Calculated properties

Calculations on InGa6P7 (R3m) (+2% biaxial strain in the (0001) plane, other dimensions held) with HSE06 hybrid DFT yield a mean distance to the nearest neighbour of 2.392 Å, a shortest distance from In to its first shell of neighbours of 2.499 Å and a longest distance from In to its first shell of neighbours of 2.565 Å.